formula; space group; system; method; theoretical widest gap near the Fermi level [eV]; theoretical gap between filled and empty levels [eV]
monoclinic MnCoO4; C2/m; -; r²SCAN+D3(BJ); 0.420; 0.420
Cd3Zn4Se7; R3; neutral Zn vacancy (site 2 of 2), 42-atom cell; HSE06; 1.895; 0.000